{"formula": "orthorhombic CaIrGa2Al2", "sg": "Pmma", "xc": "r2SCAN", "interband imaginary permittivity ε″ at 3 eV": 18, "interband imaginary permittivity ε″ at 5 eV": 7.6}
{"formula": "cubic YSc6Te8", "sg": "Fm-3m", "xc": "r2SCAN+rVV10", "interband imaginary permittivity ε″ at 0.5 eV": 12, "interband imaginary permittivity ε″ at 0.75 eV": 5.0, "interband imaginary permittivity ε″ at 1 eV": 4.4, "interband imaginary permittivity ε″ at 1.25 eV": 3.5, "interband imaginary permittivity ε″ at 1.5 eV": 2.2, "interband imaginary permittivity ε″ at 2 eV": 3.9}
{"formula": "MnFe4Al3", "sg": "P4/mmm", "xc": "r2SCAN", "interband imaginary permittivity ε″ at 0.5 eV": 68, "interband imaginary permittivity ε″ at 0.75 eV": 55, "interband imaginary permittivity ε″ at 1 eV": 41, "interband imaginary permittivity ε″ at 1.25 eV": 33, "interband imaginary permittivity ε″ at 1.5 eV": 26, "interband imaginary permittivity ε″ at 2 eV": 23}
{"formula": "tetragonal RuInSn", "sg": "P4/nmm", "xc": "r2SCAN", "interband imaginary permittivity ε″ at 3 eV": 16, "interband imaginary permittivity ε″ at 5 eV": 14}
{"formula": "orthorhombic Ba4BiOTe", "sg": "Cmcm", "xc": "r2SCAN+rVV10", "interband imaginary permittivity ε″ at 0.5 eV": 7.9, "interband imaginary permittivity ε″ at 0.75 eV": 8.5, "interband imaginary permittivity ε″ at 1 eV": 4.2, "interband imaginary permittivity ε″ at 1.25 eV": 1.4, "interband imaginary permittivity ε″ at 1.5 eV": 0.92, "interband imaginary permittivity ε″ at 2 eV": 2.9}
{"formula": "hexagonal ErCo4B", "sg": "P6/mmm", "xc": "r2SCAN", "interband imaginary permittivity ε″ at 3 eV": 14, "interband imaginary permittivity ε″ at 5 eV": 6.7}
{"formula": "monoclinic SrNiSn", "sg": "C2/m", "xc": "r2SCAN", "interband imaginary permittivity ε″ at 0.5 eV": 40, "interband imaginary permittivity ε″ at 0.75 eV": 35, "interband imaginary permittivity ε″ at 1 eV": 25, "interband imaginary permittivity ε″ at 1.25 eV": 18, "interband imaginary permittivity ε″ at 1.5 eV": 16, "interband imaginary permittivity ε″ at 2 eV": 12}
{"formula": "tetragonal Sc3IrAu2", "sg": "P4/mmm", "xc": "r2SCAN", "interband imaginary permittivity ε″ at 0.5 eV": 69, "interband imaginary permittivity ε″ at 0.75 eV": 36, "interband imaginary permittivity ε″ at 1 eV": 26, "interband imaginary permittivity ε″ at 1.25 eV": 13, "interband imaginary permittivity ε″ at 1.5 eV": 10, "interband imaginary permittivity ε″ at 2 eV": 6.3}
{"formula": "orthorhombic Mg8Au2Al", "sg": "Imm2", "xc": "r2SCAN", "interband imaginary permittivity ε″ at 3 eV": 9.1, "interband imaginary permittivity ε″ at 5 eV": 1.9}
{"formula": "tetragonal La2BeSb4", "sg": "P-4m2", "xc": "r2SCAN+rVV10", "interband imaginary permittivity ε″ at 3 eV": 14, "interband imaginary permittivity ε″ at 5 eV": 9.3}
{"formula": "Sr2Pt3AuAl4", "sg": "P-4m2", "xc": "r2SCAN", "interband imaginary permittivity ε″ at 3 eV": 4.6, "interband imaginary permittivity ε″ at 5 eV": 4.6}
{"formula": "Pd9InSb2", "sg": "P4/mmm", "xc": "r2SCAN", "interband imaginary permittivity ε″ at 3 eV": 12, "interband imaginary permittivity ε″ at 5 eV": 6.4}